crystal, symmetry, system, method, result
cubic ordered Cd0.5Zn0.5Sc2O4, No. 216, -, MACE-MPA-0+D3(BJ) (machine-learned potential), mean atomic volume 12.5 A^3/atom
Hg2Zn4Se3Te3, P3m1, +2.25% shear strain between [11-20] and [0001], DFT-PBEsol, ⟨dNN⟩ 2.536 Å; smallest first-neighbour distance of zinc 2.432 Å; distance from zinc to the furthest atom in its first coordination sphere 2.632 Å
hexagonal Cs3AgO, No. 194, -, mBJ, calculated band gap 1.98 eV
trigonal In2GaP2Bi, No. 156, "(0001) biaxial strain, ε = -1.5%", DFT-PBEsol, "DOS near EF (about ±0.2 eV) 0.054 states/eV per atom; strain-induced change in total energy 4.852 meV per atom; average in-plane normal stress (+ tensile, − compressive) -1.875 GPa"